Calculated properties

According to LDA, trigonal Al<sub>2</sub>C<sub>4</sub>Ti<sub>3</sub>W<sub>3</sub> (space group P3m1) has a calculated band gap of 0.00 eV.

At the GGA-PBEsol level, trigonal GeO<sub>6</sub>PbTe (space group P312) shows a lowest optical phonon at the zone centre (negative if imaginary) of 78.67 cm⁻¹, a mean electronic relative permittivity of 4.530, a long-wavelength refractive index (mean over directions) of 2.128 and a birefringence (extraordinary less ordinary index) of -0.019.

According to r2SCAN+SOC, monoclinic Cu<sub>4</sub>S<sub>6</sub>SiSn (space group Cm) has a formation energy of -0.49 eV per atom.

At the PET-OMat-S (machine-learned potential) level, trigonal HgMgTe<sub>4</sub>Zn<sub>2</sub> (space group P3m1) (-3% (0001) biaxial strain) (remark: without LO-TO splitting) shows a highest zone-center phonon of 276 cm⁻¹.